{"compound": "MgScY", "space_group": "I4mm", "method": "BEEF-vdW", "remark": "doubtful: the average over energy may be far from the value at the Fermi level itself, and can even change the other way", "electronic DOS in a window of about ±0.2 eV centered on the Fermi energy [states/eV per atom]": 1.583}